We ran PBEsol ΔSCF on r2SCAN+rVV10 geometries on a surface Ru atom (bonded to 9 Ru, and to C and Ru of the adsorbate; 0.1 Å above the adsorbate-free surface's top heavy atom; one of 2 alike) beside intact adsorbed RuCp2 on bare Ru(0001) (coverage 0.99 per nm²) (remark: its lab check passed, but had no case like this; partly dissociated, with a bond stretched by over 18%; at best metastable, as a reacted form is lower) and found that its binding energy of the Ru 3d5/2 photoemission line (zero at the Fermi level, calibrated using one measured line) is 279.80 eV and its ΔBE(Ru 3d5/2) vs. the substrate peak is -0.19 eV.

When a surface Ru atom (bonded to 6 Al and 4 Ru, and to N of the adsorbate; 0.1 Å above the adsorbate-free surface's top heavy atom; one of 2 alike) beside intact adsorbed benzotriazole on bare RuAl(110) (coverage 1.00 per nm²) is calculated with r2SCAN ΔSCF on r2SCAN+rVV10 geometries (remark: its lab check passed, but had no case like this; its calibration, in a metal, may not carry over), the binding energy of the Ru 3d5/2 photoemission line (zero at the Fermi level, calibrated using one measured line) is 278.83 eV.